Computed values

hexafluorobutadiene adsorbed on bare Si0.5Ge0.5(100), with buckled dimers (p(2×2)), coverage 0.82 per nm², intact; r2SCAN+rVV10 (remark: one random arrangement of the alloy); surface deformation energy 0.58 eV; molecular deformation energy on adsorption 3.74 eV; interaction energy of adsorbate and substrate frozen in their adsorbed geometries -6.94 eV; E<sub>ads</sub>,nl (nonlocal dispersion part of the adsorption energy) -0.37 eV
HfCp2Me2 adsorbed on dried amorphous SiO2, with strained, exposed Si and 1.4 free OH per nm², coverage 0.69 per nm², intact; r2SCAN+rVV10 (remark: one small patch, and a learned potential made the glass; the surface is metastable, as it has a lower form; at best metastable, as a reacted form is lower in r2SCAN+rVV10); surface deformation energy 1.55 eV; molecular deformation energy on adsorption 1.57 eV; interaction energy of adsorbate and substrate frozen in their adsorbed geometries -4.41 eV; E<sub>ads</sub>,nl (nonlocal dispersion part of the adsorption energy) -0.48 eV
F<sub>2</sub> on the (0001) face of β-Si<sub>3</sub>N<sub>4</sub> with surface densities of 6.0 nm⁻² F and 6.0 nm⁻² NH, coverage 0.67 per nm², intact; r2SCAN+rVV10 (remark: at best metastable, as a reacted form is lower in r2SCAN+rVV10); surface deformation energy 0.00 eV; molecular deformation energy on adsorption 0.00 eV; interaction energy of adsorbate and substrate frozen in their adsorbed geometries -0.21 eV; E<sub>ads</sub>,nl (nonlocal dispersion part of the adsorption energy) -0.10 eV; change in zero-point energy upon adsorption 0.02 eV; highest-frequency harmonic mode of the adsorbate 994 cm-1
H<sub>2</sub>O<sub>2</sub>/AlN(0001) with NH<sub>2</sub> and NH<sub>3</sub> on the top-layer Al atoms in a 3:1 ratio, coverage 1.00 per nm², intact; r2SCAN+rVV10 (remark: the slab has an unscreened polarization field); surface deformation energy 0.09 eV; molecular deformation energy on adsorption 0.03 eV; interaction energy of adsorbate and substrate frozen in their adsorbed geometries -0.63 eV; E<sub>ads</sub>,nl (nonlocal dispersion part of the adsorption energy) -0.13 eV; change in zero-point energy upon adsorption 0.05 eV; highest-frequency harmonic mode of the adsorbate 3758 cm-1
BF<sub>3</sub> on Si(100)(2×1) with a single NH<sub>2</sub> and a single H on each dimer, the NH<sub>2</sub> groups aligned on one side of the row, coverage 0.85 per nm², intact; r2SCAN+rVV10; surface deformation energy 0.27 eV; molecular deformation energy on adsorption 1.41 eV; interaction energy of adsorbate and substrate frozen in their adsorbed geometries -3.13 eV; E<sub>ads</sub>,nl (nonlocal dispersion part of the adsorption energy) -0.23 eV; change in zero-point energy upon adsorption 0.02 eV; highest-frequency harmonic mode of the adsorbate 1181 cm-1
RuCp2 adsorbed on bare bixbyite In2O3(111), coverage 0.56 per nm², intact; r2SCAN+rVV10; surface deformation energy 0.07 eV; molecular deformation energy on adsorption 0.02 eV; interaction energy of adsorbate and substrate frozen in their adsorbed geometries -1.25 eV; E<sub>ads</sub>,nl (nonlocal dispersion part of the adsorption energy) -0.49 eV
GaMe3 adsorbed on bare NiSi(010), in the setting Pnma, whose b is the shortest axis, coverage 0.89 per nm², intact; r2SCAN+rVV10 (remark: the thin slab distorts; the surface is metastable, as it has a lower form; at best metastable, as a reacted form is lower in r2SCAN+rVV10); surface deformation energy 0.38 eV; molecular deformation energy on adsorption 1.42 eV; interaction energy of adsorbate and substrate frozen in their adsorbed geometries -2.94 eV; E<sub>ads</sub>,nl (nonlocal dispersion part of the adsorption energy) -0.47 eV
BMe3 adsorbed on fluorinated α-Al2O3(0001), with 15.3 bridging F per nm², coverage 0.73 per nm², intact; r2SCAN+rVV10; surface deformation energy 0.00 eV; molecular deformation energy on adsorption 0.00 eV; interaction energy of adsorbate and substrate frozen in their adsorbed geometries -0.31 eV; E<sub>ads</sub>,nl (nonlocal dispersion part of the adsorption energy) -0.24 eV
Hf(NMe2)4 adsorbed on bare monoclinic HfO2(-111), coverage 0.76 per nm², intact; r2SCAN+rVV10; surface deformation energy 1.38 eV; molecular deformation energy on adsorption 2.52 eV; interaction energy of adsorbate and substrate frozen in their adsorbed geometries -7.80 eV; E<sub>ads</sub>,nl (nonlocal dispersion part of the adsorption energy) -1.17 eV
SiF<sub>2</sub> adsorption complex on clean Ru(0001), coverage 0.99 per nm², intact; r2SCAN+rVV10; surface deformation energy 0.08 eV; molecular deformation energy on adsorption 0.01 eV; interaction energy of adsorbate and substrate frozen in their adsorbed geometries -3.38 eV; E<sub>ads</sub>,nl (nonlocal dispersion part of the adsorption energy) -0.28 eV; change in zero-point energy upon adsorption 0.05 eV; highest-frequency harmonic mode of the adsorbate 885 cm-1
dicobalt hexacarbonyl tert-butylacetylene adsorbed on 4H-SiC(0001), with one OH on each top Si atom, coverage 0.56 per nm², intact; r2SCAN+rVV10 (remark: an idealized termination); surface deformation energy 0.05 eV; molecular deformation energy on adsorption 0.01 eV; interaction energy of adsorbate and substrate frozen in their adsorbed geometries -0.91 eV; E<sub>ads</sub>,nl (nonlocal dispersion part of the adsorption energy) -0.64 eV
hexafluoroacetylacetone (enol) adsorbed on bare Ir(111), coverage 0.98 per nm², intact; r2SCAN+rVV10; surface deformation energy 0.46 eV; molecular deformation energy on adsorption 2.64 eV; interaction energy of adsorbate and substrate frozen in their adsorbed geometries -5.15 eV; E<sub>ads</sub>,nl (nonlocal dispersion part of the adsorption energy) -0.94 eV
AlCl₃ adsorbed on clean cubic TaN(100) (distorted), molecularly adsorbed at 0.65 per nm²; r2SCAN+rVV10 (remark: the thin slab distorts; the surface is metastable, as it has a lower form); surface deformation energy 0.60 eV; molecular deformation energy on adsorption 0.96 eV; interaction energy of adsorbate and substrate frozen in their adsorbed geometries -4.95 eV; E<sub>ads</sub>,nl (nonlocal dispersion part of the adsorption energy) -0.45 eV; change in zero-point energy upon adsorption 0.04 eV; highest-frequency harmonic mode of the adsorbate 780 cm-1
acetylacetone (enol) adsorbed on fluorinated β-Ga2O3(010), with 2.9 terminal F and 8.7 bridging F per nm², coverage 0.73 per nm², intact; r2SCAN+rVV10 (remark: the surface is metastable, as it has a lower form); surface deformation energy 0.69 eV; molecular deformation energy on adsorption 0.16 eV; interaction energy of adsorbate and substrate frozen in their adsorbed geometries -2.91 eV; E<sub>ads</sub>,nl (nonlocal dispersion part of the adsorption energy) -0.45 eV
atomic Cl adsorbed on a-InGaZnO<sub>4</sub> with 6.9 OH nm⁻², coverage 0.86 per nm²; r2SCAN+rVV10 (remark: one small patch, and a learned potential made the glass; the surface is metastable, as it has a lower form); surface deformation energy 2.58 eV; interaction energy of adsorbate and substrate frozen in their adsorbed geometries -4.26 eV; E<sub>ads</sub>,nl (nonlocal dispersion part of the adsorption energy) -0.32 eV; change in zero-point energy upon adsorption 0.03 eV; highest-frequency harmonic mode of the adsorbate 340 cm-1
H<sub>2</sub>O/a-Si<sub>2</sub>N<sub>2</sub>O (surface groups per nm²: 1.7 NH<sub>2</sub>, 3.4 OH, 3.4 NH), coverage 0.85 per nm², intact; r2SCAN+rVV10 (remark: one small patch, and a learned potential made the glass; the surface is metastable, as it has a lower form); surface deformation energy 0.18 eV; molecular deformation energy on adsorption 0.02 eV; interaction energy of adsorbate and substrate frozen in their adsorbed geometries -1.09 eV; E<sub>ads</sub>,nl (nonlocal dispersion part of the adsorption energy) -0.13 eV; change in zero-point energy upon adsorption 0.13 eV; highest-frequency harmonic mode of the adsorbate 3577 cm-1